Calculated properties

## zincblende BeTe, applied [110]–[001] shear of +2.25%
HSE06+BSE results
refractive index at 589 nm with excitons: 3.000
experiment: unstrained BeTe (F-43m): refractive index 2.65 (at 589 nm)

## SrPbF6 [R-3]
DFT-PBEsol results
remark: doubtful
hole mass (harmonic mean over directions): 7.339 m_e